DFT results

- out-diffusion of C at Si-terminated C49-TiSi₂(021), axes a < c < b, 1.2 C atoms/nm², from its most stable site 2.37 to 4.73 Å deep to that up to 2.37 Å deep: BEEF-vdW on rescaled rev-vdW-DF2 geometries (remark: not checked against measurements; the real surface would probably be partly covered by its own adatoms; a lower route may have been missed; not the effective barrier, as the route passes a lower minimum that would trap the atom) energy of the saddle point relative to the starting site, without zero-point energy 1.77 eV
- bare Ta(110), C atom (in C2H4; bonded to 3 H and C) of reacted GaEt3 (split into C2H5Ga (on Ta), C2H5 (on Ta), C2H4 (on Ta) and H (on Ta)), coverage 0.81 per nm²: r²SCAN ΔSCF on r²SCAN+rVV10 geometries (remark: its lab check passed, but had no case like this; other products may be lower) C 1s BE (vs. EF, one-point calibration to experiment) 285.01 eV
- the reaction Ru(CH2CHCHCH2)(PhEt)* → Ru(CH2CHCHCH2)* + PhEt* on Ru(10-15) precovered with 1.2 PhEt per nm², 1.69 nm² cell, PhEt: ethylbenzene: RPBE//rev-vdW-DF2 (remark: the barrier may be too high, as the path starts above the reactants' lowest state; the saddle has no imaginary mode on a rigid slab) apparent activation barrier, referenced to the gas-phase reactant -0.74 eV
- Mg-doped layered hexagonal BeO (50% of cation sites, layers held flat), σ = 0, single SQS configuration, Be₂₄Mg₂₄O₄₈: GGA-PBEsol (remark: not checked against measurements) cell length a 3.112 Å, lattice constant c 4.408 Å
- monoclinic HfO2 [P21/c], Br on O's site, charge +2, spin 1/2, on the O site with 3 Hf at a mean 2.08 Å, about C1 symmetry, nucleus: O with 3 Hf at 2.04 to 2.15 Å, 2.64 Å from the atom with the most spin: DD-PBE0 on HSE06 geometries (remark: this charge is never the stable one) ¹⁷O hyperfine coupling (Axx + Ayy + Azz)/3 -7.33 MHz, axial component of the ¹⁷O hyperfine tensor, (A∥ − A_iso)/2 -6.23 MHz, nuclear quadrupole coupling constant of ¹⁷O -0.87 MHz, Voronoi atomic spin population ρ 0.035 electrons
- rs-Zn₀.₆₇Mg₀.₃₃O with 4.17% Al and 2.08% charge-compensating vacancies on the cation sites, σ = 0, single SQS configuration, Zn₂₉Mg₁₆Al₂O₄₈: HSE06 on r²SCAN+rVV10 geometries (remark: the same calculation in r2SCAN+rVV10 missed its lab check) relative energy (wurtzite phase = 0) 84.3 meV per formula unit
- magnesium oxide, Na(Mg)–Ti(Mg) pair, charge -1, spin 1, about C2v symmetry, nucleus: O with 6 Mg at 2.10 to 2.11 Å, 4.72 Å from the atom with the most spin, mean of 4 alike: HSE06 hybrid DFT ¹⁷O principal hyperfine coupling constant (smallest in magnitude) -0.21 MHz, ¹⁷O principal hyperfine coupling constant (middle by magnitude) -0.21 MHz, ¹⁷O principal hyperfine coupling constant (largest in magnitude) -0.58 MHz, core-polarization contribution to the ¹⁷O isotropic hyperfine coupling constant 0.02 MHz
- sapphire (alumina), Ga(Al)–Ga(Al) pair, charge +1, spin 1/2, about C1 symmetry, nucleus: Al with 6 O at 1.84 to 1.96 Å, 1.91 Å from the atom with the most spin: r²SCAN on HSE06 geometries (remark: the isotropic part lacks core polarization) isotropic component of the aluminum-27 hyperfine interaction -14.3 MHz, ²⁷Al dipolar hyperfine coupling b (A∥ = a_iso + 2b) 0.68 MHz
- a Si dangling bond (backed by three N) with Sb in place of the Si near the interface of Si3N4 on the polar faces of Al0.25Ga0.75N, 5.1 Å into the amorphous Si3N4 from interface 2, the N face, (000-1), of Al0.25Ga0.75N against Si3N4: HSE06 hybrid DFT (remark: one site in one model; its depth differs with its charge; this method missed its lab check) energy of the 0/-1 transition level relative to the valence-band edge of Al₀.₂₅Ga₀.₇₅N 2.86 eV
- molybdenum vacancy close to the a-SiO₂/ML-MoS₂ interface, 3.1 Å into monolayer MoS₂ from interface 1, site bonded to 6 S: HSE06+D3(BJ) (remark: one site in one model; includes a wider rearrangement of the stack; the carrier is trapped on other atoms nearby; a broken-symmetry spin state; this method missed its lab check) thermodynamic charge transition level ε(0/-1) relative to the valence band maximum of monolayer MoS₂ 1.05 eV, (0/-1) CTL below the CBM of monolayer MoS₂ 1.07 eV, thermodynamic transition level ε(0/-1) relative to the valence band maximum of amorphous SiO₂ 3.75 eV, CTL (0/-1) depth below the a-SiO₂ CBM 3.72 eV, thermodynamic charge transition level ε(-1/-2) relative to the valence band maximum of monolayer MoS₂ 1.33 eV, (-1/-2) CTL below the CBM of monolayer MoS₂ 0.79 eV
- amorphous indium-zinc oxide (5:1 In:Zn), O atom (bonded to 4 In; to 3 In without the defect; 2.33 Å from the defect) at an O vacancy with one H 3.7 Å away (charge -1; as H on metal; the missing O was bonded to 3 In; the metals nearest to the vacant site are In at 1.9 Å, In at 2.0 Å, In at 2.4 Å, In at 2.7 Å and Zn at 4.0 Å): LAK on r²SCAN geometries (remark: such values missed their lab check; a learned potential made the glass; the structure isn't a minimum in HSE06; it may ionize in a larger cell; metals trap two of the electrons, and in HSE06 such forms are almost never as stable as charge +1; the sign means little, as η is near 1) C_Q(¹⁷O) 2.37 MHz
- the reaction HCN* → CN* + H* on Al-terminated NiAl(100): harmonic transition-state theory on RPBE//rev-vdW-DF2 log₁₀ of the forward rate constant kf (s⁻¹) at 200 °C 2.5, log₁₀ of the forward rate constant kf (s⁻¹) at 300 °C 4.5, log₁₀ of the forward rate constant kf (s⁻¹) at 400 °C 5.9, 300 °C reverse rate constant per site at unit coverages, log10(k/s⁻¹) 5.8, log10 of the fraction of gas-phase collisions with the surface that lead to reaction at 300 °C 0.0